DFT results

Calculations on NiInSb (space group F-43m) with r2SCAN yield an interband ε2 at 0.5 eV of 1.7, an interband ε2 at 0.75 eV of 12, an interband ε2 at 1 eV of 20, an interband ε2 at 1.25 eV of 21, an interband ε2 at 1.5 eV of 20 and an interband ε2 at 2 eV of 45.